Au substituting for Co (16-fold site) in ZrCo5 (space group F-43m) (1 in 20) was studied in LDA, where its density of states N(E) averaged over approximately E<sub>F</sub> ± 0.4 eV equals 1.460 states/eV per atom, its spin polarization near the Fermi level equals -65.97 %, its total spin magnetic moment of the cell equals 23.65 μ_B and its maximum local spin moment equals 1.659 μ_B.
NSc<sub>16</sub>Se<sub>15</sub> (space group Im-3m) was studied in MS1, where its density of states N(E) averaged over approximately E<sub>F</sub> ± 0.4 eV equals 0.570 states/eV per atom.
Within PBEsol, a Zn atom occupying a Si lattice site (Zn<sub>Si</sub>) in Mn5Si3-type Si<sub>3</sub>Y<sub>5</sub> (1 in 12) is found to have a density of states N(E) averaged over approximately E<sub>F</sub> ± 0.4 eV of 0.759 states/eV per atom.
A neutral Ge-on-Sn antisite in SnSi3CGe3 (space group Pmm2) (32-atom cell) was studied in PBEsol, where its density of states N(E) averaged over approximately E<sub>F</sub> ± 0.4 eV equals 0.180 states/eV per atom.